Q: What does rev-vdW-DF2 give for CH2OH on CH2CHCHCH2-precovered Mo(110) (1.8 CH2CHCHCH2/nm²) (lateral cell area: 1.12 nm²) (remark: the layer has a lower arrangement that the search missed)?
A: The shortest interfacial C–Mo bond, adsorbate C to surface Mo is 2.25 Å, the shortest interfacial H–Mo bond, adsorbate H to surface Mo is 2.17 Å, the shortest interfacial O–Mo bond, adsorbate O to surface Mo is 2.31 Å, the length of the longest C-H bond within the adsorbed species is 1.13 Å, the d_C–O of the adsorbed species is 1.50 Å and the d_O–H of the adsorbed species is 0.98 Å.